First-principles data

Crystal; Space group; Case; Theory; Remark; Result
Ta2SrO6; P4/mmm; biaxial ε_∥ = +1%, (001) plane; PBEsol; doubtful; electron effective mass 0.40 electron masses
Ni3N; P6322; +1% strain along [1-100], no Poisson relaxation; HSE06; -; calculated band gap 0.00 eV
Ni3Fe4; I4/mmm; -; PBEsol; -; magnetic moment 1.62 μB per atom
VZr2S4Se2; P3m1; -; r2SCAN+D3(BJ); -; magnetic moment 0.11 μB per atom
Pt3Fe8Pd; P2/m; -; PBEsol; -; magnetic moment 1.90 μB per atom
Ni4Pt3Ge4; P3m1; -; PET-OMat-S (machine-learned potential); -; volume 14.5 Å³ per atom
MgPt5Sn; P4/mmm; -; PBEsol; -; bulk modulus 189 GPa
MnFe; P4/mmm; -; TM; doubtful; volume 10.2 Å³ per atom
NbTi2O6; P42/mnm; -; r2SCAN; -; density of states within about 0.4 eV of the Fermi level 0.538 states/eV per atom
CuBiO2; Pma2; -; r2SCAN; -; volume 16.6 Å³ per atom
AuIrBa2; R3m; -; HSE06; -; mean Fermi velocity 3.098 10⁵ m/s
Ga2Al6P6BiSb; Cm; at 1.5 GPa; r2SCAN; -; "lattice constant a 27.14 Å; lattice constant b 3.958 Å; lattice constant c 6.856 Å; density 3.812 g/cm³; mean distance to the nearest neighbour 2.395 Å; shortest distance from P to its first shell of neighbours 2.348 Å"
PbMo3Nb3Ge; R3; under uniaxial strain of +1% in the [0001] direction; r2SCAN+SOC; -; density of states within about 0.2 eV of the Fermi level 0.424 states/eV per atom
Pd3Cr; I4/mmm; -2.4% (001) biaxial strain, out-of-plane dimension fixed; PBEsol; -; "density of states within about 0.2 eV of the Fermi level 1.171 states/eV per atom; spin polarisation near the Fermi level 58.33 %; largest spin moment on one atom 2.466 μB; magnetocrystalline anisotropy (positive for an easy axis) -0.023 meV/atom; magnetocrystalline anisotropy per volume (positive for an easy axis) -0.269 MJ/m³; orbital moment of the most magnetic element 0.025 μB"
GaSe2; P1; +2.4% strain along [100], no Poisson relaxation; HSE06; -; "mean distance to the nearest neighbour 2.368 Å; shortest distance from Se to its first shell of neighbours 2.327 Å; longest distance from Se to its first shell of neighbours 2.521 Å"
Mn3CoNi4; P4/mmm; +3% biaxial strain in the (001) plane; PBEsol; doubtful; energy relative to the unstrained cell 14.06 meV/atom
NiTiGe half-Heusler; -; -; SevenNet-l3i5 (machine-learned potential); -; lowest optical phonon at the zone centre (negative if imaginary) 234.1 cm⁻¹
Y3Ni4Ge4; Immm; -; r2SCAN+rVV10; -; density of states within about 0.4 eV of the Fermi level 0.554 states/eV per atom
In5Zr4Mg; P4/mmm; -; r2SCAN; -; "lattice constant a 3.154 Å; lattice constant c 22.15 Å; density 7.260 g/cm³; mean distance to the nearest neighbour 3.136 Å"
LuBaTe2Br; P4/mmm; -; WC; -; elastic Debye temperature 191.4 K
Ca2HfO4; I4/mmm; -; r2SCAN; -; hole mass (harmonic mean over directions) 1.441 m_e
Al6PAs2Sb3; P1; at the lattice parameters of Ga6PAs2Sb3; B3LYP; -; calculated smallest direct gap 1.871 eV
Al2PSb; Ama2; -; HSE06; -; calculated band gap 1.40 eV
ZrTaSnS6; Cm; +1% biaxial strain in the (001) plane; rev-vdW-DF2; -; volume 22.1 Å³ per atom